First-principles data

* H interstitial near the SiO2/GaN(1-100) interface, 5.3 Å into the GaN from interface 1, bonded to 1 N at charge +1, bonded to 3 Ga at charge -1: HISS (remark: one site in one model; one charge is only metastable; its depth differs with its charge; the same calculation in HSE06 missed its lab check) ε(+1/0) − E_VBM, GaN 4.18 eV